gaseous Mn(NH2)(CO)3⁻, doublet, anion of: amidotricarbonylmanganese
functional: ωB97X-D3(BJ)
Mn-N distance: 1.882 Å
shortest Mn-C distance (center to ligand): 1.777 Å
longest Mn-C distance (center to ligand): 1.788 Å
smallest C-Mn-C angle: 90 degrees
largest C-Mn-C angle: 99 degrees
smallest C-Mn-N angle: 114 degrees